First-principles data

When solid Fe(C17H23)2 (C17H23 has SMILES Cc1ccc(C)[c-]2c(C(C)C)cc(C(C)C)c12) (molecular crystal, space group P-1, 4 formula units per primitive cell) is calculated with rev-vdW-DF2, the average Fe–C bond length is 2.075 Å, the minimum intermolecular C–H distance is 2.66 Å, the shortest nonbonded H...H distance between molecules is 2.13 Å and the shortest nonbonded C...C distance between molecules is 3.44 Å.